- Chevrel-phase Mo6TlSe8, S_Se (3-fold site), substitution level 1/16: PBEsol cell length a 9.471 Å, c 12.04 Å, doped-site bond distance d_avg, averaged over the 3 nearest neighbours 2.374 Å, ΔV_atom/V_atom -0.664 %